Simulation summary

We ran MACE-MPA-0 (machine-learned potential) on Pt7Al (space group Fm-3m) (+3% uniaxial strain along [111]) and found that its volume is 15.5 Å³/atom.
When In3As2Sb (space group Immm) (+3% biaxial strain in the (001) plane) is calculated with PET-OMAD-S (machine-learned potential), the volume is 24.9 Å³/atom.
When PbZn2S3 (space group P-3m1) is calculated with HSE06 hybrid DFT (remark: doubtful: it includes the strain energy of another functional's geometry), the energy of formation is -0.54 eV/atom.
We ran GGA-PBEsol on ordered NaTaSe1.5S0.5 (space group P3m1) (-1% biaxial strain in the (0001) plane) (remark: doubtful) and found that its hole mass (harmonic mean over directions) is 0.481 m_e.